Calculated properties

rev-vdW-DF2 predicts that RuO(Me-amd)* decomposition to RuO* and Me-amd* on Ru(10-15) (Me-amd: N,N'-dimethylacetamidinate) (remark: the barrier may be too low, as DFT didn't follow the whole path) has a stretched Ru-N bond length in the TS geometry (bond breaking) of 2.63 angstrom, a transition-state imaginary-mode wavenumber with immobile slab atoms, sign dropped of 215 1/cm, a net Bader charge on the adsorbate in the activated complex of -1.19 e and a ΔZPE‡ (forward) of -0.04 eV.
DFT-HSE06 predicts that a Tc-for-Ga substitution in monoclinic indium gallium zinc oxide (P2/m, #10) (Ga and Zn ordered in rows, charge +3, spin 1/2, about Cs symmetry, nucleus: O with 1 Tc at 1.84 Å and 3 In at 2.34 to 2.38 Å, 1.84 Å from the atom with the most spin) has an atomic p spin population ρp (PAW sphere) of 0.052 electrons.
rev-vdW-DF2 gives the reaction Rh(hfac)(CO)2(g) + 1/2 BH3(g) → Rh(s) + 1/2 BH2OC(CF3)(CHC(CF3)(O))(g) + 1/2 Hhfac(g) + 2 CO(g) (Hhfac: hexafluoroacetylacetone (enol), hfac: hexafluoroacetylacetonate) (remark: this method missed its lab check, putting depositions too far uphill) an electronic reaction energy ΔEr of 0.38 eV, a thermodynamic driving force as ΔG of reaction at 200 °C, each gas at 1 bar of -0.71 eV, a thermodynamic driving force as ΔG of reaction at 300 °C, each gas at 1 bar of -0.92 eV and a thermodynamic driving force as ΔG of reaction at 400 °C, each gas at 1 bar of -1.13 eV.
RPBE on r2SCAN+rVV10 geometries predicts that one Pt atom on a free-standing graphene membrane with a N-substituted one-ring nanopore (6 C atoms missing, 6 rim atoms replaced by N) (remark: the same calculation in r2SCAN+rVV10 missed its lab check) has an Eb at the lowest-energy site, relative to the free atom (positive = bound) of 3.21 eV and an energy at the global minimum site vs. adatom on the pristine sheet of -2.12 eV.